Simulation summary

We ran optB88-vdW on WCoPtNi in Pmmm, No. 47 (constrained to the FeCoPtNi lattice) and found that its net magnetic moment μ is 0.00 μ_B/atom.